We ran r²SCAN molecular dynamics on the recoil ejection of HfCl from the surface of rearranged form of bare monoclinic HfO2(001), then modified (added HCl: 5.7 per nm²) (kick along the outward normal to the group HfCl as a whole, which has 5 Hf-O and 1 Hf-Cl bonds to the surface and whose Hf lies 2.21 Å below the highest atom, 1.06 nm² cell at 0 K, one trajectory after a recoil of 15.44 eV, the departing fragment being the kicked atoms with any ligands that hung on them, less any that have broken away) (remark: may be off, as the trajectory didn't conserve energy well) and found that its force opposing the fragment's departure at 162.95 fs is -1.52 eV/Å, its force opposing the fragment's departure at 220.01 fs is -1.74 eV/Å, its force opposing the fragment's departure at 279.72 fs is -0.32 eV/Å and its force opposing the fragment's departure at 339.57 fs is 3.32 eV/Å.